Calculated properties

r²SCAN gives Mg15Cr (P-6m2) a highest spin moment in any atom-centred sphere of 4.11 Bohr magnetons.
r2SCAN+rVV10 gives K3AgSn3Se8 (P4/nbm) an average QTAIM atomic volume of K of 20.7 Å^3, an average QTAIM atomic volume of Ag of 23.2 Å^3, an average QTAIM atomic volume of Sn of 20.0 Å^3 and an average QTAIM atomic volume of Se of 35.8 Å^3.